Calculated properties

crystal; space group; system; method; result
Li3Be2(PO4)F4; No. 82; start: r²SCAN; GW (G0W0@r2SCAN); theoretical VBM–CBM gap 10.89 eV
BaWS4; No. 88; -; r2SCAN+rVV10; "crystallographic density D_x 4.42 g/cc; ΔE vs. competing phases 102 meV atom⁻¹; E_coh per atom 5.03 eV atom⁻¹"
NbVMn6; P4/mmm; double counting: fixed, bands: r2scan, kelvin: 600; r2SCAN+DMFT at 600 K with a fixed double counting; percentage of magnetic-ion-derived states at the poorer edge of the DMFT gap E_g, reported as 0 if E_g is zero or set by a wide band 0.00 %
Li3IrO3; No. 136; -; r2SCAN; "maximum local moment m_max 0.48 Bohr magnetons; magnetisation μ_0M 0.00 T; E(lowest non-FM order) − E(FM) -4 meV per magnetic atom"
InPaO4; No. 15; -; r2SCAN; theoretical direct band gap 3.18 eV
CuFeO(OH)2F; No. 1; -; r2SCAN+U+rVV10; "shear modulus 60 GPa; Young's modulus E 156 GPa"
Ni4Pd (01-18); No. 166; -; r2SCAN+rVV10; work function Φ 4.81 eV
Fe3GaO6; No. 148; -; r2SCAN+U; net spin moment 0.00 μB/atom
Zr4TaWTc4C5; No. 59; -; r2SCAN; theoretical VBM–CBM gap 0.00 eV
low-cristobalite AlPO4 (110); No. 20; -; r2SCAN; E_vac − E_VBM 8.38 eV
RhZrTe4; No. 164; -; r2SCAN+rVV10; "crystallographic density D_x 7.12 g/cc; ΔE vs. competing phases 47 meV atom⁻¹; E_coh per atom 4.36 eV atom⁻¹; D(E_F) 0.57 per eV per atom"
Mn3B; Cmcm; -; r2SCAN; mean atomic volume 10.8 Å³/atom